## CN adsorbed on Ru(0001) already carrying 7.9 CH adsorbates per square nanometre, simulation cell of 1.02 nm² in the surface plane
optB88-vdW//rev-vdW-DF2 results
remark: the same calculation in rev-vdW-DF2 missed its lab check on clean surfaces; the layer has a lower arrangement that the search missed
formation energy (against CH4(g), NH3(g) and H2(g)): 1.90 eV
change in adsorption energy from the clean surface (positive if weaker): 0.23 eV

## BO on Si-terminated tetragonal MoSi₂(112)
rev-vdW-DF2 results
remark: this method missed its lab check
formation energy (against BH3(g), H2O(g) and H2(g)): -1.66 eV